## tetragonal La2Ti2O5S (P4/mmm, #123)
DFT (PBE) results
remark: doubtful: it includes the strain energy of another functional's geometry
energy of formation: -2.8 eV/atom

## monoclinic HfSn2TiO8 (C2/m, #12)
DFT (PBEsol) results
energy of formation: -2.6 eV/atom

## rhombohedral Li7TaSe6 (R3, #146)
MACE-MPA-0 (machine-learned potential) results
energy of formation: -1.1 eV/atom

## rhombohedral NaInF4 (R-3m, #166)
MS2 results
remark: doubtful: it includes the strain energy of another functional's geometry
energy of formation: -2.5 eV/atom

## orthorhombic Ta5MoN6 (Pmm2, #25)
revTPSS results
remark: doubtful: it includes the strain energy of another functional's geometry
energy of formation: -1.1 eV/atom

## rhombohedral BiLaO3 (R3c, #161)
vdW-DF-C09 results
energy of formation: -2.5 eV/atom

## cubic ScHgGe (F-43m, #216)
PET-MAD-S 1.6 (machine-learned potential) results
energy of formation: -0.2 eV/atom

## hexagonal Sc3Fe2CoSn3 (P-62m, #189)
DFT (PBE) results
energy of formation: -0.4 eV/atom

## trigonal NbMoSe3S (P3m1, #156)
PBE+D3(BJ) results
energy of formation: -0.8 eV/atom

## tetragonal Ba2HfPbO6 (P4/mmm, #123)
DFT (PBEsol) results
energy of formation: -2.6 eV/atom

## Pt3Cd3Sn2 (Pmm2)
DFT (PBEsol) results
energy of formation: -0.2 eV/atom

## hexagonal K3Bi (P6_3/mmc, #194)
PET-MAD-S 1.6 (machine-learned potential) results
energy of formation: -0.4 eV/atom
measured: formation enthalpy = -226.4 kJ/mol

## ScBN2 (R-3m)
DFT (PBE) results
energy of formation: -0.2 eV/atom

## orthorhombic NbW2RuO8 (Cmmm, #65)
DFT (LDA) results
remark: doubtful: it includes the strain energy of another functional's geometry
energy of formation: -2.3 eV/atom

## AgCoZr2F11 (P-1)
PBE+U results
energy of formation: -3.4 eV/atom

## Ba2TiSnO6 (Fm-3m)
revTPSS results
remark: doubtful: it includes the strain energy of another functional's geometry
energy of formation: -2.7 eV/atom